Simulation summary

Mn5 P4 (I4/m, tetragonal) was studied in r2SCAN, where its field gradient Vzz (P) equals -1.88 ×10²¹ V/m² and its field gradient's asymmetry (P) equals 0.47.

Sc4Zr2N3S3 (C2/c) was studied in r2SCAN, where its field gradient Vzz (Zr) equals 1.04 ×10²¹ V/m², its field gradient's asymmetry (Zr) equals 0.08, its quadrupole coupling size (Zr) equals 4.43 MHz and its highest NQR line (Zr) equals 1.33 MHz.

Within r2SCAN+rVV10, Br4 F2 Rb2 Ta1 (C2/m, monoclinic) is found to have a field gradient Vzz (Rb) of -0.71 ×10²¹ V/m², a field gradient's asymmetry (Rb) of 0.57, a quadrupole coupling size (Rb) of 2.30 MHz, a highest NQR line (Rb) of 1.21 MHz, a field gradient Vzz (Ta) of -25.0 ×10²¹ V/m² and a field gradient's asymmetry (Ta) of 0.06.

F11 Pt2 Rb1 (Ibam, orthorhombic) was studied in r2SCAN, where its field gradient Vzz (Rb) equals -2.71 ×10²¹ V/m², its field gradient's asymmetry (Rb) equals 0.70, its quadrupole coupling size (Rb) equals 8.76 MHz and its highest NQR line (Rb) equals 4.72 MHz.

Cl8 H2 Nb1 Rb1 (P-1, triclinic) was studied in r2SCAN+rVV10, where its field gradient Vzz (Rb) equals -2.90 ×10²¹ V/m², its field gradient's asymmetry (Rb) equals 0.47, its quadrupole coupling size (Rb) equals 9.37 MHz, its highest NQR line (Rb) equals 4.86 MHz, its field gradient Vzz (Nb) equals -1.32 ×10²¹ V/m² and its field gradient's asymmetry (Nb) equals 0.98.

As2 Pd8 Sb1 (C2/m, monoclinic) was studied in r2SCAN, where its field gradient Vzz (Sb) equals 13.2 ×10²¹ V/m², its field gradient's asymmetry (Sb) equals 0.12, its quadrupole coupling size (Sb) equals 173 MHz, its highest NQR line (Sb) equals 51.9 MHz, its field gradient Vzz (As) equals -4.28 ×10²¹ V/m² and its field gradient's asymmetry (As) equals 0.38.

Within r2SCAN, Ag1 Ba1 Pd2 (R-3m, rhombohedral) is found to have a field gradient Vzz (Ba) of -11.0 ×10²¹ V/m², a field gradient's asymmetry (Ba) of 0.00, a quadrupole coupling size (Ba) of 62.7 MHz, a highest NQR line (Ba) of 31.4 MHz, a field gradient Vzz (Pd) of 12.0 ×10²¹ V/m² and a field gradient's asymmetry (Pd) of 0.00.

Br8 Co2 Cs1 Pb1 (R-3, rhombohedral) was studied in r2SCAN+U+rVV10, where its field gradient Vzz (Co) equals 0.60 ×10²¹ V/m², its field gradient's asymmetry (Co) equals 0.00, its quadrupole coupling size (Co) equals 6.12 MHz and its highest NQR line (Co) equals 1.31 MHz.

As6 Ca3 Hf2 Ti1 (C2/m, monoclinic) was studied in r2SCAN, where its field gradient Vzz (Hf) equals -4.98 ×10²¹ V/m², its field gradient's asymmetry (Hf) equals 0.01, its quadrupole coupling size (Hf) equals 406 MHz, its highest NQR line (Hf) equals 86.9 MHz, its field gradient Vzz (Ti) equals -1.26 ×10²¹ V/m² and its field gradient's asymmetry (Ti) equals 0.03.

As3 Se5 Y8 (R-3m, rhombohedral) was studied in r2SCAN, where its field gradient Vzz (As) equals -0.94 ×10²¹ V/m², its field gradient's asymmetry (As) equals 0.72, its quadrupole coupling size (As) equals 7.05 MHz and its highest NQR line (As) equals 3.82 MHz.

Within r2SCAN+rVV10, Bi2 Sb3 Sr8 (Cmmm, orthorhombic) is found to have a field gradient Vzz (Bi) of -13.7 ×10²¹ V/m², a field gradient's asymmetry (Bi) of 0.57, a quadrupole coupling size (Bi) of 140 MHz and a highest NQR line (Bi) of 22.7 MHz.

BaZnAlSi2 (I-4m2) was studied in r2SCAN, where its field gradient Vzz (Si) equals 2.61 ×10²¹ V/m² and its field gradient's asymmetry (Si) equals 0.16.

Au2 Mg2 Sn1 (P4/mbm, tetragonal) was studied in r2SCAN, where its field gradient Vzz (Mg) equals 1.61 ×10²¹ V/m², its field gradient's asymmetry (Mg) equals 0.38, its quadrupole coupling size (Mg) equals 7.75 MHz and its highest NQR line (Mg) equals 2.26 MHz.

Within r2SCAN, Mo2 Rh1 Ta3 (Cmmm, orthorhombic) is found to have a field gradient Vzz (Mo) of -5.13 ×10²¹ V/m², a field gradient's asymmetry (Mo) of 0.09, a quadrupole coupling size (Mo) of 2.73 MHz, a highest NQR line (Mo) of 0.817 MHz, a field gradient Vzz (Rh) of 8.61 ×10²¹ V/m² and a field gradient's asymmetry (Rh) of 0.10.

Cr1 Mg1 O3 (Pnma, orthorhombic) was studied in r2SCAN+U, where its field gradient Vzz (Mg) equals -1.68 ×10²¹ V/m², its field gradient's asymmetry (Mg) equals 0.49, its quadrupole coupling size (Mg) equals 8.09 MHz, its highest NQR line (Mg) equals 2.33 MHz, its field gradient Vzz (Cr) equals 6.08 ×10²¹ V/m² and its field gradient's asymmetry (Cr) equals 0.91.

Within r2SCAN, Pd1 Si3 Y3 (C2/m, monoclinic) is found to have a field gradient Vzz (Pd) of 5.48 ×10²¹ V/m², a field gradient's asymmetry (Pd) of 0.04, a quadrupole coupling size (Pd) of 87.4 MHz and a highest NQR line (Pd) of 26.2 MHz.

Within r2SCAN+U, Ca1 Mo2 O4 (Cmcm, orthorhombic) is found to have a field gradient Vzz (Ca) of 4.19 ×10²¹ V/m², a field gradient's asymmetry (Ca) of 0.29, a quadrupole coupling size (Ca) of 4.14 MHz, a highest NQR line (Ca) of 0.879 MHz, a field gradient Vzz (Mo) of -8.62 ×10²¹ V/m² and a field gradient's asymmetry (Mo) of 0.12.

Within r2SCAN, HfMnIn5 (P4/mmm) is found to have a field gradient Vzz (Hf) of -8.25 ×10²¹ V/m², a field gradient's asymmetry (Hf) of 0.00, a quadrupole coupling size (Hf) of 673 MHz, a highest NQR line (Hf) of 144 MHz, a field gradient Vzz (Mn) of 0.94 ×10²¹ V/m² and a field gradient's asymmetry (Mn) of 0.00.

Within r2SCAN+U, LuWO4 (P2/c) is found to have a field gradient Vzz (Lu) of -10.3 ×10²¹ V/m², a field gradient's asymmetry (Lu) of 0.46, a quadrupole coupling size (Lu) of 869 MHz, a highest NQR line (Lu) of 182 MHz, a field gradient Vzz (W) of -12.6 ×10²¹ V/m² and a field gradient's asymmetry (W) of 0.38.

Within r2SCAN, Cu2 Lu1 Si2 (I4/mmm, tetragonal) is found to have a field gradient Vzz (Lu) of 3.45 ×10²¹ V/m², a field gradient's asymmetry (Lu) of 0.00, a quadrupole coupling size (Lu) of 291 MHz, a highest NQR line (Lu) of 62.3 MHz, a field gradient Vzz (Cu) of -1.17 ×10²¹ V/m² and a field gradient's asymmetry (Cu) of 0.00.

Within r2SCAN, Ca1 Mg2 N2 (P-3m1, trigonal) is found to have a field gradient Vzz (Ca) of -1.14 ×10²¹ V/m², a field gradient's asymmetry (Ca) of 0.00, a quadrupole coupling size (Ca) of 1.13 MHz, a highest NQR line (Ca) of 0.241 MHz, a field gradient Vzz (Mg) of 1.55 ×10²¹ V/m² and a field gradient's asymmetry (Mg) of 0.00.

Fe2 Ni3 Pd4 (C2/m, monoclinic) was studied in r2SCAN, where its field gradient Vzz (Fe) equals 1.44 ×10²¹ V/m² and its field gradient's asymmetry (Fe) equals 0.53.

La2 O1 Sc1 Sn1 (P4/mmm, tetragonal) was studied in r2SCAN, where its field gradient Vzz (La) equals -3.45 ×10²¹ V/m², its field gradient's asymmetry (La) equals 0.46, its quadrupole coupling size (La) equals 17.2 MHz, its highest NQR line (La) equals 3.60 MHz, its field gradient Vzz (Sc) equals -6.22 ×10²¹ V/m² and its field gradient's asymmetry (Sc) equals 0.00.

HfZrNbPd (P4mm) was studied in r2SCAN, where its field gradient Vzz (Hf) equals 8.37 ×10²¹ V/m², its field gradient's asymmetry (Hf) equals 0.00, its quadrupole coupling size (Hf) equals 682 MHz, its highest NQR line (Hf) equals 146 MHz, its field gradient Vzz (Zr) equals 2.29 ×10²¹ V/m² and its field gradient's asymmetry (Zr) equals 0.00.

Cs1 I6 Li1 Sr2 (R3, rhombohedral) was studied in r2SCAN+rVV10, where its field gradient Vzz (Cs) equals 5.02 ×10²¹ V/m², its field gradient's asymmetry (Cs) equals 0.00, its quadrupole coupling size (Cs) equals 0.417 MHz, its highest NQR line (Cs) equals 0.089 MHz and its field gradient Vzz (Li) equals 0.00 ×10²¹ V/m².

Hg5CrO6 (C2/c) was studied in r2SCAN+U, where its field gradient Vzz (Cr) equals -0.92 ×10²¹ V/m², its field gradient's asymmetry (Cr) equals 0.64, its quadrupole coupling size (Cr) equals 3.35 MHz and its highest NQR line (Cr) equals 1.78 MHz.

As4 Cu2 Ge1 Sn1 (I-4, tetragonal) was studied in r2SCAN, where its field gradient Vzz (Sn) equals -0.66 ×10²¹ V/m², its field gradient's asymmetry (Sn) equals 0.00, its field gradient Vzz (Ge) equals 0.64 ×10²¹ V/m², its field gradient's asymmetry (Ge) equals 0.00, its quadrupole coupling size (Ge) equals 3.03 MHz and its highest NQR line (Ge) equals 0.505 MHz.

Cu1 In1 Rh2 Sc4 (R-3m, rhombohedral) was studied in r2SCAN, where its field gradient Vzz (In) equals -1.06 ×10²¹ V/m², its field gradient's asymmetry (In) equals 0.00, its quadrupole coupling size (In) equals 19.7 MHz and its highest NQR line (In) equals 3.29 MHz.

Within r2SCAN, Ag3AsS3 (R3c) is found to have a field gradient Vzz (S) of 12.7 ×10²¹ V/m², a field gradient's asymmetry (S) of 0.04, a quadrupole coupling size (S) of 21.3 MHz and a highest NQR line (S) of 10.7 MHz.

As1 Ba1 Ga1 Ir2 (I4mm, tetragonal) was studied in r2SCAN, where its field gradient Vzz (Ba) equals -13.6 ×10²¹ V/m², its field gradient's asymmetry (Ba) equals 0.00, its quadrupole coupling size (Ba) equals 77.3 MHz, its highest NQR line (Ba) equals 38.7 MHz, its field gradient Vzz (Ga) equals 5.76 ×10²¹ V/m² and its field gradient's asymmetry (Ga) equals 0.00.

Within r2SCAN+rVV10, NaAgSr2Cl6 (R3) is found to have a field gradient Vzz (Na) of 0.138 ×10²¹ V/m², a field gradient's asymmetry (Na) of 0.00, a quadrupole coupling size (Na) of 0.347 MHz, a highest NQR line (Na) of 0.174 MHz, a field gradient Vzz (Ag) of 1.20 ×10²¹ V/m² and a field gradient's asymmetry (Ag) of 0.00.

F7 Pu1 Ti1 (P21, monoclinic) was studied in r2SCAN+U, where its field gradient Vzz (Ti) equals 0.67 ×10²¹ V/m², its field gradient's asymmetry (Ti) equals 0.17, its quadrupole coupling size (Ti) equals 4.01 MHz and its highest NQR line (Ti) equals 0.856 MHz.